First-principles data

the (1 0 0) Ni2SnSb surface in Pmmn (11.9 Å slab) was studied in DFT (LDA) (remark: doubtful: it includes the strain energy of another functional's geometry), where its surface energy per unit area equals 1.43 J m⁻². Within HISS, the (100) surface of Rb2NiBr5 in I4mm (18.6 Å film) (remark: doubtful: it includes the strain energy of another functional's geometry) is found to have a surface energy per unit area of 0.10 J m⁻². the (1 1 0) V2MoPd surface in P4/mmm (10.8 Å slab) was studied in DFT (r2SCAN), where its surface energy per unit area equals 2.28 J m⁻². the (0 0 1) low-cristobalite beryllium fluoride surface (6.6 Å slab) was studied in DFT (r2SCAN), where its surface energy per unit area equals 0.84 J m⁻². the (1 0 0) Sr8Ag surface in I4/mmm (6.8 Å slab) was studied in r2SCAN+SOC (remark: doubtful: it includes the strain energy of another functional's geometry), where its surface energy per unit area equals 0.33 J m⁻². Within vdW-DF2, the (110) surface of Cu2HfSe2Te in C2/m (11.5 Å film) (remark: doubtful: it includes the strain energy of another functional's geometry) is found to have a surface energy per unit area of 0.42 J m⁻². The (010) surface of NbCoAs in Pnma (3.7 Å film) was studied in PET-MAD-S 1.6 (machine-learned potential), where its surface energy per unit area equals 1.89 J m⁻². Within DFT (PBEsol), the (1 1 0) CsCl-type SmTl surface (8.2 Å slab) (remark: doubtful: the cells may differ in a second way, such as a distortion that only some of them made, so their differences needn't come from the stated change) is found to have a surface energy per unit area of 0.70 J m⁻². the (1 0 1) Zr5Mo surface in P4/mmm (9.5 Å slab) was studied in PET-MAD-S 1.6 (machine-learned potential), where its surface energy per unit area equals 1.97 J m⁻². Within hybrid DFT (HSE06), the (0 0 1) ScZrGe surface in P4/nmm (7.5 Å slab) (remark: doubtful: it includes the strain energy of another functional's geometry) is found to have a surface energy per unit area of 1.01 J m⁻². Within DFT (LDA), the (1 1 0) VMo3 surface in Fm-3m (8.7 Å slab) (remark: doubtful: it includes the strain energy of another functional's geometry) is found to have a surface energy per unit area of 3.23 J m⁻². The (10-11) surface of U2N3 in P-3m1 (8.3 Å film) was studied in DFT (r2SCAN), where its surface energy per unit area equals 1.27 J m⁻². The (11-20) surface plane of CuInS2 (copper indium sulfide) in R3m (5.8 Å slab) was studied in DFT (r2SCAN), where its surface energy per unit area equals 0.45 J m⁻². Within r2SCAN+SOC, the (1 1 0) Mg3ZrPt2 surface in Pmc21 (7.4 Å slab) (remark: doubtful: it includes the strain energy of another functional's geometry) is found to have a surface energy per unit area of 1.49 J m⁻². Within DFT (PBEsol), the (1 0 0) SrGeV2O8 surface in C2/m (12.6 Å slab) is found to have a surface energy per unit area of 1.75 J m⁻². The (110) surface of HfTi2Zn3 in P4/mmm (8.9 Å film) was studied in DFT (PBEsol), where its surface energy per unit area equals 2.08 J m⁻². Within vdW-DF3-opt2, the (1 1 0) Pt5Cu surface in P4/mmm (3.9 Å slab) (remark: doubtful: it includes the strain energy of another functional's geometry) is found to have a surface energy per unit area of 2.24 J m⁻². Within PET-OMat-S (machine-learned potential), the (1 0 0) CeCoGeH surface in P4/nmm (9.9 Å slab) is found to have a surface energy per unit area of 1.21 J m⁻². The (001) surface of LaAs2 in P21/c (5.1 Å film) was studied in hybrid DFT (HSE06), where its surface energy per unit area equals 0.97 J m⁻². Within DFT (r2SCAN), the (11-20) V2AlN surface in P63/mmc (4.3 Å slab) is found to have a surface energy per unit area of 2.36 J m⁻². The (001) surface of ThPo2Br2 in C2/m (6.7 Å film) was studied in DFT (r2SCAN), where its surface energy per unit area equals 0.04 J m⁻². Within DFT (LDA), the (1 1 0) ZrCoNiZn surface in F-43m (8.5 Å slab) (remark: doubtful: it includes the strain energy of another functional's geometry) is found to have a surface energy per unit area of 2.04 J m⁻². Within optPBE-vdW, the (1 1 0) VPt4Pd2 surface in C2/m (3.5 Å slab) (remark: doubtful: it includes the strain energy of another functional's geometry) is found to have a surface energy per unit area of 1.91 J m⁻². the (1 0 0) Pd2PtGe2 surface in Cmc21 (5.7 Å slab) was studied in DFT (r2SCAN), where its surface energy per unit area equals 1.17 J m⁻².